First-principles data

bare Ir(111) surface, surface Ir atom (bonded to 9 Ir, and to Cl of the adsorbate; level with the adsorbate-free surface's top heavy atom; one of 4 alike) beside reacted GaCl3 (split into Cl2Ga (on Ir) and Cl (on Ir)), adsorption density 0.98 nm⁻² by r2SCAN on r2SCAN+rVV10 geometries (remark: other products may be lower) => Bader charge of Ir (ground state) 0.05 e, Bader charge of Ir (with the core hole, counting its charge) -0.10 e, range of the initial-state Ir 4f7/2 shifts over the like atoms (highest less lowest) 0.14 eV